| crystal | symmetry | case | theory | remark | surface energy [J/m2] |
|---|---|---|---|---|---|
| 3R-CaSi2 | R-3m | (10-11) surface, 16.1 Å film | DFT-PBEsol | - | 1.02 |
| silver subfluoride (Ag2F) | P-3m1 | (10-10) surface, 5.1 Å film | DFT-PBE | - | 0.58 |
| θ-Al₂Cu | I4/mcm, no. 140 | (101) face, 5.6 Å thick film | PBE+D4 | doubtful: it includes the strain energy of another functional's geometry | 1.56 |
| GeSiO₄ | P4̄2₁m, no. 113 | (100) face, 8.6 Å thick film | DFT-PBE | doubtful: it includes the strain energy of another functional's geometry | 0.95 |
| ZrFePdSi2 | I-4m2 | (100) surface, 7.7 Å film | DFT-PBE | doubtful | 2.04 |
| ordoñezite (ZnSb₂O₆) | - | (001) face, 9.3 Å thick film | PBE+D3(BJ) | doubtful: it includes the strain energy of another functional's geometry | 1.98 |
| TiSiO₄ | Pmn2₁, no. 31 | (100) face, 5.7 Å thick film | rigid-ion Morse (force field) | doubtful | 1.08 |
| PbFCl | P63/mmc | (11-20) surface, 6.4 Å film | DFT-PBE | - | 0.27 |
| trigonal Te | - | (0001) face, 9.9 Å thick film | DFT (LDA) | doubtful: it includes the strain energy of another functional's geometry | 0.46 |
| ScZnInO₄ | R3m, no. 160 | (112̄0) face, 3.4 Å thick film | DFT-PBEsol | doubtful: it includes the strain energy of another functional's geometry | 1.04 |
| orthorhombic PdS2 | Pbca | (010) surface, 11.2 Å film | DFT-PBE | doubtful: it includes the strain energy of another functional's geometry | 0.56 |
| δ-TiH2 | Fm-3m | (111) surface, 7.7 Å film | DFT (LDA) | doubtful: it includes the strain energy of another functional's geometry | 1.85 |